Calculated properties

When a film with its surfaces parallel to the (110) planes of V4WRu (~8 Å thick, outermost Ru replaced by Os) is calculated with HSE12, the vacuum work function is 5.0 eV.

We ran DFT-LDA on a Ti2SnO6(10-11) slab [P-31m] (thickness t = 12.4 Å) and found that its IP is 7.7 eV.

We ran HISS on a Sc3PdGe3(100) slab [C2/m] (thickness t = 9.5 Å) and found that its near-Fermi-level density of states (DOS, window half-width ≈ 0.2 eV) is 0.445 states/eV per atom.

We ran TM on In substituting for Au in Nb3AuN [R-3m] (1 in 7) (remark: doubtful: it includes the strain energy of another functional's geometry) and found that its ΔE_sub is 0.3 eV.

We ran vdW-DF-C09 on Au replacing Ca in K2NiF4-type calcium orthosilicate (substitution level 1/10) (remark: doubtful: it includes the strain energy of another functional's geometry) and found that its ΔE_sub is 8.9 eV.

When a film with its surfaces parallel to the (100) planes of CaPd2InGa (~9 Å thick, indexed on the ordered crystal's axes, outermost Ga replaced by Si) is calculated with r²SCAN, the vacuum work function is 3.9 eV.

We ran r²SCAN+D4 on the (11-20) surface of CdZn3Se2Te2 [R3m] (6.3 Å film) and found that its surface energy is 0.4 J m-2.

When the neutral Ba self-interstitial in Ba3Pt7Pd2 [C2/m] (36 atoms per supercell, pure elements as reference) is calculated with GGA-PBEsol (remark: doubtful: a label or description may not fit the structure that was computed), the formation enthalpy is 3.2 eV.

When ordered Ta0.5Nb0.5As0.25P1.75 [P1] is calculated with GGA-PBEsol, the calculated energy band gap is 0.0 eV.

We ran r²SCAN on ZrNbMo2Cr4C4 [I4mm] and found that its V/N is 12 A^3/atom.

When SiSb2Te4 [R-3m] is calculated with r²SCAN+rVV10 (remark: doubtful: the gap is so narrow that the bands may be inverted), the effective mass of electrons is 0.09 m_e.

When Cr replacing Mo in Mo3S4 [R-3] (substitution level 1/12) is calculated with HSE, the calculated max. energy gap near EF is 0.297 eV and the calculated HOMO-LUMO gap is 0.000 eV. In experiments on undoped Mo3S4 (Mo6PbS8 type, R-3), the band gap is 0 eV (a metal, no gap).

We ran HISS on beryllium monoxide (BeO) [F-43m] and found that its calculated energy band gap is 9.7 eV. Experimentally, BeO (P63mc) has a band gap of 10.6 eV.

When a Hg3S2Se(11-20) slab [P3m1] (thickness t = 4.2 Å) is calculated with HSE, the calculated direct band gap is 1.977 eV.

When a neutral vacant Zn site in Pt2CuZn [R-3m] (36 atoms per supercell, pure elements as reference) is calculated with WC (remark: doubtful: it includes the strain energy of another functional's geometry), the formation enthalpy is 1.5 eV.

We ran GGA-PBEsol on HfSiGe5C7 [Cm] and found that its ΔHf is 0.3 eV per atom.

We ran r²SCAN+D3(BJ) on a 2D sheet of Hf3Se4Te2 [C2/m] (2 monolayers) and found that its cleavage energy Ecl is 0.3 J m-2.

We ran HSE on AgCuGa2TeSe3 [P1] and found that its calculated energy band gap is 1.3 eV.

When the (010) surface of ScHfAu4 [C2/m] (8.8 Å film) is calculated with r²SCAN+SOC, the vacuum work function is 4.1 eV.

We ran PET-OMAD-S+D3(BJ) (machine-learned potential) on ordered Cu2CdSn0.5Si0.5SSe3 [Cm] and found that its polycrystalline transverse sound velocity is 1.937 km/s and its elastic Debye temperature θD is 234.4 K.

We ran optB86b-vdW on CuNiCo6Al4 [I4/mmm] and found that its calculated energy band gap is 0.0 eV.

We ran HSE on Al replacing Ga (10-fold site) in Sr2Ga3 [Fdd2] (substitution level 1/18) and found that its near-Fermi-level density of states (DOS, window half-width ≈ 0.4 eV) is 0.416 states/eV per atom.

We ran GGA-PBEsol on a LaIrIn2(001) slab [Cmcm] (thickness t = 8.1 Å) and found that its vacuum work function is 3.8 eV.

We ran GGA-PBEsol on Sn substituting for Sb in HfNb2Sb [Cmcm] (5.56% Sn) and found that its near-Fermi-level density of states (DOS, window half-width ≈ 0.4 eV) is 0.727 states/eV per atom.